DFT results

vdW-DF-cx run on FeB₂ (iron diboride) in #166 finished: density of states N(E) averaged over approximately EF ± 0.2 eV = 0.574 states/eV per atom
WC run on Ge₂N₂O in #139 finished: density of states N(E) averaged over approximately EF ± 0.2 eV = 0.148 states/eV per atom
hybrid DFT (HSE06) run on Y-Cu-Al compound Y₃Cu₂Al in #123 finished: density of states N(E) averaged over approximately EF ± 0.2 eV = 0.508 states/eV per atom
DFT (PBEsol) run on iridium silicide Ir₃Si₂ in #164 finished: density of states N(E) averaged over approximately EF ± 0.2 eV = 0.204 states/eV per atom, modulus of rigidity (Hill average) = 112.9 GPa, Young's modulus E in the Hill approximation = 296.8 GPa, c11 = 440.8 GPa, c12 = 196.1 GPa, c13 = 212.2 GPa
DFT (PBEsol) run on Pt-Ir-Cu compound PtIr₂Cu₃ in #187, biaxial ε∥ = +2.25%, (0001) plane finished: density of states N(E) averaged over approximately EF ± 0.2 eV = 1.226 states/eV per atom, mean in-plane normal stress in the tension-positive convention = 9.893 GPa
optB88-vdW run on Cu-In-Bi compound CuInBi in #186 finished: density of states N(E) averaged over approximately EF ± 0.2 eV = 0.508 states/eV per atom
DFT (r2SCAN) run on Heusler Rh₂MnSi finished: density of states N(E) averaged over approximately EF ± 0.2 eV = 0.276 states/eV per atom, mean carrier speed at the Fermi energy = 5.813 10⁵ m/s, DOS spin polarization near EF = 73.18 %, largest local spin magnetic moment μ_spin = 3.902 μ_B
mBEEF run on Ti-Mo-Co compound Ti₃Mo₂Co in #123 finished: density of states N(E) averaged over approximately EF ± 0.2 eV = 1.022 states/eV per atom, DOS spin polarization near EF = 6.17 %, largest local spin magnetic moment μ_spin = 1.243 μ_B
DFT (PBEsol) run on Ti-Zn compound TiZn₅ in #65 finished: density of states N(E) averaged over approximately EF ± 0.2 eV = 0.444 states/eV per atom, modulus of rigidity (Hill average) = 56.16 GPa, Young's modulus E in the Hill approximation = 143.5 GPa, νH = 0.277, polycrystalline longitudinal elastic wave velocity vl = 4.994 km/s, transverse elastic wave velocity in the polycrystal = 2.772 km/s
MS1 run on Ba-In-Ga compound BaIn₂Ga₂ in #139 finished: density of states N(E) averaged over approximately EF ± 0.2 eV = 0.248 states/eV per atom
DFT (LDA) run on Hf-Pt compound HfPt₃ in #221, in the TiPt₃ lattice finished: density of states N(E) averaged over approximately EF ± 0.2 eV = 0.083 states/eV per atom
BLYP run on Cu3Ir4Ge2 in P-3m1 finished: density of states N(E) averaged over approximately EF ± 0.2 eV = 0.593 states/eV per atom
OFR2 run on Mo-Pt-Au compound MoPt₂Au in #123 finished: density of states N(E) averaged over approximately EF ± 0.2 eV = 0.646 states/eV per atom, mean carrier speed at the Fermi energy = 4.846 10⁵ m/s
PBEsol+SOC run on Y-Au-Zn-Ga compound YAuZn₂Ga in #119 finished: density of states N(E) averaged over approximately EF ± 0.2 eV = 0.486 states/eV per atom
DFT (PBEsol) run on La2Zn3 in P-3m1, on the lattice of Sr2Zn3 finished: density of states N(E) averaged over approximately EF ± 0.2 eV = 1.074 states/eV per atom, orientationally averaged unscreened plasma frequency = 2.982 eV, bare in-plane plasma frequency ωp,ab = 3.414 eV, direction-averaged ρλ = 18.70 10⁻¹⁶ Ω m², bulk resistivity × MFP, basal plane = 15.04 10⁻¹⁶ Ω m², (ρλ)_c = 36.51 10⁻¹⁶ Ω m²
WC run on hafnium tungsten carbide HfW₂C₂ in #166 finished: density of states N(E) averaged over approximately EF ± 0.2 eV = 0.440 states/eV per atom
BLYP run on CrMn2Ga in Fm-3m, +1.2% biaxial strain in the (001) plane finished: density of states N(E) averaged over approximately EF ± 0.2 eV = 1.017 states/eV per atom, mean carrier speed at the Fermi energy = 2.573 10⁵ m/s, DOS spin polarization near EF = -38.33 %, largest local spin magnetic moment μ_spin = 3.355 μ_B
r2SCAN+rVV10 run on lead silicide Pb₂Si₃ in #12 finished: density of states N(E) averaged over approximately EF ± 0.2 eV = 0.074 states/eV per atom
AM05 run on Mg-Y compound Mg₅Y in #65, sheared by +1.2% between the [001] and [100] axes finished: density of states N(E) averaged over approximately EF ± 0.2 eV = 0.605 states/eV per atom
WC run on Lu-Zr compound Lu₃Zr in #221, in the Sc₃Zr lattice finished: density of states N(E) averaged over approximately EF ± 0.2 eV = 1.154 states/eV per atom, mean carrier speed at the Fermi energy = 3.115 10⁵ m/s
DFT (PBEsol) run on zinc blende nickel mononitride finished: density of states N(E) averaged over approximately EF ± 0.2 eV = 0.883 states/eV per atom, mean carrier speed at the Fermi energy = 4.940 10⁵ m/s
MS-B86bl run on Ti-Pd compound TiPd in #129 finished: density of states N(E) averaged over approximately EF ± 0.2 eV = 1.079 states/eV per atom
DFT (r2SCAN) run on Zr-In-Al compound Zr₄InAl in #187 finished: density of states N(E) averaged over approximately EF ± 0.2 eV = 0.939 states/eV per atom, orientationally averaged unscreened plasma frequency = 3.485 eV, bare in-plane plasma frequency ωp,ab = 2.853 eV, free-carrier plasma energy in the c direction = 4.490 eV, direction-averaged ρλ = 13.56 10⁻¹⁶ Ω m², bulk resistivity × MFP, basal plane = 19.46 10⁻¹⁶ Ω m²
optPBE-vdW run on Ta-W-Ti compound TaW₂Ti in #44, in the TaW₂Mo lattice finished: density of states N(E) averaged over approximately EF ± 0.2 eV = 0.950 states/eV per atom, mean carrier speed at the Fermi energy = 4.119 10⁵ m/s